Relaxed structures from a DFT study of F on O's site next to Zr on Al's site in Al2O3 (R-3c)

They can include metastable forms, forms that only their symmetry keeps from distorting, and reference structures, such as a clean host or a free molecule. Many lattices were held, and may come from another functional. Learned potentials proposed many of the starting structures, and made any amorphous part.

A supercell with the defect (75 Al, 1 F, 113 O and 1 Zr atoms, charge -2), relaxed in r2SCAN:
190
Lattice="4.7596 10.9917 -4.3321 7.1393 -9.6178 -4.3321 -11.8989 -1.374 -4.3321" pbc="T T T"
O 0.916 1.336 -11.836
Al -0.002 -0.018 -11.057
Al -0.012 -2.765 -10.59
Al -2.362 1.378 -10.6
Al 2.384 1.362 -10.589
O -3.109 -2.827 -9.753
O -3.3 0.007 -9.751
O -3.102 2.861 -9.76
O -3.207 -5.271 -9.704
O -0.932 -4.146 -9.748
O 1.642 -2.863 -9.74
O -0.728 -1.274 -9.739
O 4.03 -1.273 -9.738
O 1.462 -0.014 -9.719
O 6.22 -0.007 -9.738
O 4.038 1.238 -9.709
O -0.736 1.251 -9.726
O 1.652 2.859 -9.731
O -0.919 4.123 -9.749
O -3.103 5.382 -9.747
Al -4.837 -5.47 -8.873
Al 0.015 -5.515 -8.9
Al -2.378 -1.367 -8.91
Al 2.38 -1.378 -8.895
Al 7.137 -1.37 -8.9
Al 0.004 2.743 -8.907
Al 4.758 2.745 -8.897
Al -4.75 2.753 -8.907
Al -2.386 6.87 -8.905
Al -4.629 -8.265 -8.526
Al -2.404 -4.117 -8.424
Al 2.372 -4.117 -8.427
Al -4.754 0.002 -8.429
Al 0.009 0 -8.417
Al 4.753 0.005 -8.413
Al 9.52 0 -8.422
Al -2.371 4.127 -8.439
Al 2.385 4.119 -8.424
Al -4.773 8.256 -8.407
O -6.383 -8.366 -7.596
O -4.048 -6.72 -7.558
O -6.243 -5.46 -7.56
O -1.463 -5.512 -7.593
O 3.282 -5.484 -7.578
O -4.045 -4.207 -7.555
O 0.724 -4.236 -7.583
O 5.458 -4.21 -7.607
O -6.401 -2.635 -7.574
O -1.654 -2.644 -7.584
O 3.098 -2.634 -7.581
O 7.847 -2.632 -7.589
O -3.833 -1.369 -7.582
O 0.913 -1.383 -7.575
O 5.674 -1.365 -7.577
O 10.434 -1.373 -7.578
O -6.39 -0.117 -7.581
O -1.649 -0.12 -7.586
O 3.104 -0.117 -7.571
O 7.865 -0.109 -7.581
O -4.008 1.488 -7.604
O 0.731 1.484 -7.575
O 5.497 1.487 -7.576
O 10.246 1.472 -7.568
O 3.305 2.746 -7.577
O -6.176 2.767 -7.582
O -1.457 2.75 -7.6
O 8.065 2.752 -7.58
O -4.011 4.02 -7.584
O 0.728 4.013 -7.591
O 5.5 4.01 -7.584
O -6.409 5.599 -7.579
O -1.652 5.618 -7.594
O 3.109 5.616 -7.594
O -3.842 6.872 -7.577
O 0.918 6.875 -7.597
O -6.419 8.104 -7.556
O -1.653 8.136 -7.578
O -4.022 9.717 -7.563
O 0.759 -6.756 -7.54
O -1.539 -8.376 -7.423
Al -7.116 -6.885 -6.763
Al 9.512 -2.773 -6.756
Al -2.372 1.377 -6.753
Al 0.001 5.499 -6.761
Al -2.381 -6.893 -6.743
Al 2.39 -6.877 -6.727
Al -0.005 -2.757 -6.741
Al -4.758 -2.74 -6.731
Al 4.749 -2.734 -6.737
Al -7.068 1.383 -6.721
Al 2.382 1.374 -6.696
Al 7.142 1.38 -6.737
Al -4.761 5.496 -6.742
Al 4.762 5.498 -6.747
Al -2.38 9.619 -6.73
Al 0.005 -5.509 -6.252
Al 4.713 -5.464 -6.258
Al -2.382 -1.377 -6.265
Al 2.37 -1.367 -6.251
Al 7.139 -1.369 -6.253
Al -4.738 2.755 -6.259
Al 0.004 2.754 -6.256
Al -2.386 6.874 -6.263
Al 2.387 6.875 -6.268
Al 7.15 6.858 -6.254
Al 2.383 -9.623 -6.246
Al -4.752 -5.488 -6.247
Al -7.123 -1.382 -6.243
Al 4.753 2.753 -6.248
Zr -9.746 2.463 -6.07
O -0.951 1.371 -5.457
O -0.772 4.25 -5.472
O 4.044 4.277 -5.472
O 1.445 5.518 -5.468
O 4.019 -9.736 -5.4
O 6.354 -8.181 -5.45
O 1.652 -8.137 -5.403
O -0.915 -6.853 -5.382
O 3.821 -6.866 -5.415
O -3.104 -5.605 -5.411
O 1.651 -5.601 -5.403
O 6.282 -5.515 -5.391
O -5.49 -4.011 -5.403
O -0.729 -4.015 -5.423
O 3.994 -3.982 -5.42
O -8.059 -2.757 -5.412
O -3.29 -2.75 -5.417
O 1.45 -2.749 -5.416
O 6.186 -2.716 -5.408
O -10.309 -1.595 -5.352
O -5.461 -1.505 -5.412
O -0.734 -1.496 -5.428
O 4.021 -1.479 -5.418
O -3.104 0.102 -5.425
O 1.644 0.101 -5.419
O 6.412 0.116 -5.414
O -5.577 1.36 -5.425
O 3.848 1.36 -5.434
O -3.105 2.642 -5.427
O 1.657 2.641 -5.428
O 6.412 2.642 -5.414
O -5.472 4.24 -5.412
O -3.308 5.503 -5.421
O 6.232 5.495 -5.419
O -0.738 6.773 -5.427
O 4.046 6.781 -5.447
O 1.644 8.35 -5.417
O 6.415 8.313 -5.406
O 3.822 9.602 -5.418
O -7.691 0.068 -5.315
O -7.686 2.563 -5.34
Al 4.769 -8.233 -4.566
Al -2.378 -4.125 -4.577
Al 2.368 -4.117 -4.566
Al -4.741 -0.013 -4.569
Al -0.019 -0.005 -4.609
Al 4.749 0.01 -4.572
Al -9.527 0.072 -4.608
Al -2.391 4.125 -4.584
Al 2.387 4.17 -4.583
Al 4.762 8.241 -4.575
Al 2.381 -6.87 -4.09
Al -4.762 -2.751 -4.093
Al -0.002 -2.75 -4.092
Al 4.733 -2.723 -4.087
Al -2.388 1.361 -4.104
Al -0.033 5.515 -4.136
Al 4.752 5.495 -4.099
Al -7.101 1.35 -4.047
Al 2.361 1.403 -3.979
O 0.558 1.226 -3.383
O 3.296 2.964 -3.45
O 0.808 4.098 -3.442
O 3.118 -5.386 -3.251
O 0.923 -4.128 -3.261
O -1.655 -2.863 -3.258
O 3.325 -0.055 -3.273
O -1.506 -0.041 -3.274
O -1.714 2.87 -3.268
O 3.101 5.465 -3.335
O 3.097 -2.862 -3.242
O -4.028 -1.278 -3.246
O 0.721 -1.283 -3.248
O -6.172 -0.011 -3.21
O -4.018 1.256 -3.238
Al -2.39 -1.383 -2.404
Al 2.366 -1.385 -2.381
Al -0.093 2.737 -2.449
F 2.25 1.663 -2.07
Al -0.018 -0.015 -1.946
